First-principles data

HSE06 on r²SCAN+rVV10 geometries run on 180° wall with an (010) wall plane in the polar o-phase (Pca2_1) of ZrO2, with the tetragonal pattern reversed and the polar layers in register, which is locally Pbca, strained across the polar axis by +3% along a and 0% along b (remark: not checked against measurements) finished: γ_DW = 61.8 mJ/m², coherent domain-wall motion barrier per step, with O kept in its cation tetrahedron = 555.3 mJ/m²
rev-vdW-DF2 run on SiCl/Ir(111), 1.03 nm² of surface per periodic cell finished: adsorbate formation energy, averaged over all adsorbates at 7.8/nm², with respect to SiH4(g), HCl(g) and H2(g) = -2.84 eV, adsorbate formation energy, averaged over all adsorbates at 8.7/nm², with respect to SiH4(g), HCl(g) and H2(g) = -2.64 eV, adsorbate formation energy, averaged over all adsorbates at 9.7/nm², with respect to SiH4(g), HCl(g) and H2(g) = -2.40 eV
optB86b-vdW run on antiparallel-stacked bilayer PtSe2 (AbC CbA), biaxial strain of +2%, stacking sequence read from the bottom up, capital letters denote anions (remark: not checked against measurements; sensitive to the choice of valence shells) finished: energy difference relative to the AbC AcB stacking configuration = 148.09 meV per unit cell, distance from the top atomic plane of the lower layer to the bottom atomic plane of the upper layer = 3.724 Å
PBE0-D3(BJ)//ωB97X-D3(BJ) run on gaseous Ga(NMe2)3, name: tris(dimethylamido)gallium finished: ionization energy without geometry relaxation = 7.28 eV
HSEsol run on InGaZnO4 (#10), Li dopant on a Zn site paired with a Sn dopant on an In site, ordered cations, ground-state configuration in each charge state (remark: the pair may not be bound; not checked against measurements) finished: relaxation volume (charge state +2, electron reservoir at the VBM) = 3.2 Å³, relaxation volume ΔV_rel of the +2 charge state, Fermi energy at the conduction band edge = 10.5 Å³
RPBE//r²SCAN+rVV10 run on hydroxylated α-Al2O3 substrate, (0001) face, bridging OH site density 15.3 nm⁻², reaction O-H* + O-SiMe2(NMe2)* → (O)2SiMe2* + HNMe2 (later ligand exchange; following O-H* + SiMe2(NMe2)2 → O-SiMe2(NMe2)* + HNMe2; the grafted Si is bonded to one O of the surface), cell cross-section 1.37 nm² parallel to the surface (remark: not checked against measurements) finished: energy of reaction to the separated products = -0.42 eV, energy change of reaction up to the adsorbed products = -0.18 eV, energy cost of desorbing the gaseous product from the surface = -0.24 eV
r²SCAN ΔSCF on HSE06 geometries run on HfO2/SiO2/Si(001) stack with Al doping in the dielectric, O atom (bonded to 1 Si at 1.63 Å and 2 Hf at 2.20 to 2.24 Å; 0.6 Å into the amorphous SiO2 from the SiO2/HfO2 interface nearest the channel's lower face) in a stack (remark: atoms' shifts narrowly missed their lab check; one small model of the interface) finished: O 1s CLS (ref. mean BE inside a-SiO2 on the upper channel surface) = -0.34 eV
HSE06 hybrid DFT run on wurtzite CdSe, Cl in an interstitial position (remark: a lower state may be missing; spin-orbit coupling matters here, and is left out; a charge may not be stable; the guest may have taken a host atom's site; this method missed its lab check) finished: E(1+/2+) - E_VBM = 0.06 eV, E_CBM - E(1+/2+) = 1.52 eV
HSE06 (partly with r²SCAN force constants) + T-matrix and Boltzmann transport run on Si-I, K in an interstitial position, BTE-RTA, T = 300 K, q = +1, n_def = 1e20 cm⁻³, carrier-phonon scattering not included (remark: the same calculation in r2SCAN missed its lab check on dopants that give free carriers) finished: phonon frequency at 50% cumulative lattice thermal conductivity = 1.5 THz, Λ_ph at 50% cumulative κ_ph = 2200 nm
ωB97M-V//ωB97X-D3(BJ) run on gas-phase reaction RuO4 + SiH(OSiH3)3 → RuH(O)3(OSi(OSiH3)3), second reactant: a molecular model of a hydride; surface modeled: silica (remark: not checked against measurements) finished: H(TS) − H(separated reactants) at 298 K on the singlet (S = 0) surface = 129.3 kJ mol⁻¹
PBEsol (partly with r²SCAN force constants) + T-matrix and Boltzmann transport run on alpha-Ga2O3 (R-3c), interstitial Li, charge +1, no free-carrier scattering, 1e20 defects/cm³, averaged over directions (remark: the same calculation in r2SCAN missed its lab check on dopants that give free carriers; the defect's scattering is probably a little low) finished: lattice thermal conductivity (LTC) at T = 200 K = 23.5 W m⁻¹ K⁻¹, lattice thermal conductivity (LTC) at T = 400 K = 10.4 W m⁻¹ K⁻¹, lattice thermal conductivity (LTC) at T = 600 K = 6.85 W m⁻¹ K⁻¹
r²SCAN+rVV10 with PBEsol's Born charges and ε∞ run on oxygen-deficient Al-doped rutile TiO2 (2 Ti-site Al and 1 O vacancy in 8 f.u.), P1 configuration, lowest in energy of those found, (100) film with biaxial strain η = -2%, ideal rutile setting, single domain at T = 0 K and constant strain (remark: this method missed its lab check; undoped rutile TiO2 comes out much too soft) finished: smallest principal static dielectric constant ε_s,min = 26.3, second-largest eigenvalue of the total (electronic + ionic) dielectric tensor = 33.4, maximum principal static relative permittivity = 54.1
HSE06 hybrid DFT run on substitutional defect P_Se in an unsupported InSe sheet one monolayer thick (remark: a lower bound, as the guest's own compounds aren't counted; not checked against measurements) finished: E_f (q = 0), In-rich, μ_P from black P = 0.76 eV, E_f (q = 0), Se-rich, μ_P from black P = 2.05 eV
ωB97X-D3(BJ) run on gaseous W(CO)5(NH3), name: amminepentacarbonyltungsten finished: net Hirshfeld charge on the W atom = 0.02 e, Hirshfeld q_min(CO ligand) = -0.12 e, maximum Hirshfeld partial charge among the CO ligands = -0.04 e, sum of Hirshfeld atomic charges over the NH3 ligand = 0.27 e
rev-vdW-DF2 run on HfI3/HfSi(210) (Si termination, lattice parameters b < c < a) finished: smallest bond length between Hf of the adsorbate and Si of the surface = 2.63 Å, shortest bond between an Hf atom of the adsorbate and an Hf atom of the surface = 3.34 Å, smallest bond length between I of the adsorbate and Hf of the surface = 2.99 Å, r_max(Hf–I), adsorbate-internal bonds = 2.84 Å
r²SCAN+rVV10 run on Pca2_1 HfO2 (001) slab in vacuum (6 cation layers), polar axis along c, N-for-O substitution on the positive face and H⁺ adsorption on the negative face, 1 of each per 26 Å² cell (remark: the same calculation in HSE06 missed its lab check; sensitive to the arrangement of H; the k-mesh can miss a band edge) finished: ionization energy from the bulk VBM at the positive polar surface = 7.43 eV, ionization energy (IE) from the bulk VBM at the face with negative polarization charge = 6.87 eV
r²SCAN+rVV10 run on adsorption structure of C2H6 on unterminated cubic TaN(100), distorted, molecular adsorbate, areal density 0.65 nm⁻² (remark: this method missed its lab check; the thin slab distorts; the surface is metastable, as it has a lower form) finished: E_ads (negative for stable adsorption) = -0.36 eV
rev-vdW-DF2 run on SiI2CH3 adsorbed at the (011) face of PtSi with Si termination (axis convention b < a < c) (remark: this method missed its lab check) finished: formation energy referenced to gas-phase CH4, SiH4, HI and H2 = -2.64 eV
r²SCAN+rVV10 run on hydroxylated α-cristobalite SiO2(101) (single silanols, 4.9 OH/nm²), surface O atom (bonded to Si, and to Hf of the adsorbate; 0.1 Å above the adsorbate-free surface's top heavy atom) beside the adsorbed product of the step O-Hf(MeCp)2(OMe)* + H2O → O-Hf(MeCp)(OH)(OMe)* + MeCpH (earlier: Hf(MeCp)2Me(OMe) binds at O-H and loses Me as CH4), areal coverage of 0.61 per square nanometer (remark: the product may have lower forms) finished: bonded O–Si distance = 1.59 Å, oxygen–hafnium bond distance to the adsorbate = 1.94 Å
r2SCAN meta-GGA run on wurtzite GaN with 16.7% Be and 16.7% Si on the cation sublattice, fully relaxed, single Ga32Be8Si8N48 SQS (remark: not checked against measurements) finished: unit-cell parameter a = 3.091 Å, lattice constant c = 5.022 Å
B3LYP-D4/C-PCM with no outer waters run on aqueous [Hf(HO2)2(OH)2(H2O)2] complex, distorted pentagonal bipyramidal, singlet, ligand bound by 2 O and 1 OH, protonated at O and coordinated O; ligand, in any protonation state: peroxide finished: bond distance d(O–H) for the H with the most positive atomic charge = 0.972 Å, zero-point energy = 283.3 kJ mol⁻¹, number of atoms directly bonded to the hafnium atom = 7
ωB97X-D3(BJ) run on gaseous AsClBr⁺, singlet, cation of: bromochloroarsenic finished: harmonic frequency ω_1 (of 3 modes, lowest first) = 163 cm^-1, harmonic frequency ω_2 (of 3 modes, lowest first) = 379 cm^-1, harmonic frequency ω_3 (of 3 modes, lowest first) = 508 cm^-1
transition-state theory on r²SCAN+rVV10 run on bare tungsten(110), MoCl5 adsorbed on a full inhibitor layer of benzotriazole (bound by benzotriazole → C6H5N3*; 2.0 per nm²), less one molecule per cell,, surface cell area 1.48 nm², p = 10 Pa (remark: not checked against measurements; with estimated vibrations) finished: lg θ_eq for molecular adsorption at 400 °C, with no reactions considered = 0.0
r²SCAN+rVV10 run on one Sn atom on a free-standing graphene membrane with a F-terminated nanopore made by removing one six-membered ring, with 6 rim atoms bearing one F each (remark: this method missed its lab check; a lower state that displaces an atom of the sheet isn't counted) finished: E_sheet + E_free atom − E_sheet+atom at the most stable site = 0.47 eV, energy of the Sn atom at its global minimum site, bulk Sn as reference = 2.92 eV, energy of the lowest-energy site referenced to the adatom on the pristine sheet = 0.00 eV